compound	symmetry	theory	net moment [μB per atom]
Li2PdH4	I4/mmm, no. 139	r2SCAN	0.0